First-principles data

β-GaSe, 2D slab, 4 layers thick
functional: PBE+D3
E_vac − E_CBM: 3.91 eV
lab value: GaSe (phase not stated): electron affinity = 3.35 eV

rhombohedral In₃ScO₆ [R3], calcium replacing scandium (Ca_Sc), substituted fraction x = 1/4
functional: LDA
remark: doubtful: it includes the strain energy of another functional's geometry
substitutional energy: 4.28 eV

orthorhombic ZnMgSSe [Pmm2], copper replacing zinc (Cu_Zn), substituted fraction x = 1/8
functional: PBE
theoretical largest gap near E_F: 1.715 eV
theoretical HOMO-LUMO gap: 0.000 eV

monoclinic Zn₂CdMgSi₂O₈ [C2/m]
functional: r²SCAN
cell volume per atom: 10.2 Å^3/atom

wurtzite AlSb
functional: PBE0@PBE
theoretical E_g: 2.21 eV
lab value: AlSb (F-43m): band gap = 1.63 eV (300 K)

AlAs, (110) film, about 14 Å thick
functional: PBEsol
theoretical minimum vertical band gap: 1.317 eV

rhombohedral Bi₂SSe₂ [R-3m], 2D slab, 1L
functional: SevenNet-l3i5+D3(BJ) (machine-learned potential)
cleavage energy: 0.40 J m-2

(11-20) rhombohedral NiCoVSi₃ surface [R3m], 5.7 Å thick
functional: PBEsol
surface energy per unit area: 2.28 J m-2